orthorhombic HfTiN (Pmn21), (010) in-plane biaxial strain of -1.2%; DFT-PBEsol; calculated band gap: 0.00 eV
TiMoN2 (P-6m2), at 4 GPa; DFT (LDA); calculated band gap: 0.00 eV